1. BiVS$_{2}$ [P-1]: r2SCAN formation energy -0.83 eV atom⁻¹
2. Sc$_{3}$NiPd$_{2}$Sn$_{3}$ [P-62m]: r2SCAN formation energy -0.82 eV atom⁻¹
3. CsNaSb$_{2}$ [Pnma]: r2SCAN+rVV10 formation energy -0.49 eV atom⁻¹
4. PuF$_{4}$ [Fmmm]: r2SCAN+rVV10 formation energy -3.83 eV atom⁻¹; vs expt.: PuF4 (C2/c): formation enthalpy -424 kcal/mol, or -3.68 eV/atom (298 K)
5. Hg$_{2}$Mo$_{2}$TeO$_{9}$ [P2$_{1}$/c]: r2SCAN formation energy -1.51 eV atom⁻¹
6. ScNiCu$_{2}$ [I-4m2]: r2SCAN formation energy -0.22 eV atom⁻¹
7. K$_{3}$ErCl$_{6}$ [P2$_{1}$/c]: r2SCAN+rVV10 formation energy -2.51 eV atom⁻¹
8. La$_{6}$Ni$_{2}$Ru [P2$_{1}$/c]: r2SCAN formation energy -0.20 eV atom⁻¹
9. RbK2BiCl6 [R3, no. 146]: r2SCAN+rVV10 formation energy -1.88 eV atom⁻¹
10. SrNiRhGe$_{2}$ [I-4m2]: r2SCAN formation energy -0.64 eV atom⁻¹
11. Cs$_{3}$Ag$_{2}$ZnF$_{9}$ [P4/mmm]: r2SCAN formation energy -2.30 eV atom⁻¹
12. HfPt$_{5}$Si [P4/mmm]: r2SCAN formation energy -1.03 eV atom⁻¹
13. Sb3PoO9 [Cmcm]: r2SCAN formation energy -1.32 eV atom⁻¹
14. CsLiSeCl$_{6}$ [P312]: r2SCAN+rVV10 formation energy -1.27 eV atom⁻¹
15. Cs2CeHgCl6 [Pmmn]: r2SCAN+rVV10 formation energy -2.08 eV atom⁻¹
16. C$_{19}$H$_{15}$ClN$_{2}$O [P-1]: r2SCAN+rVV10 formation energy -0.06 eV atom⁻¹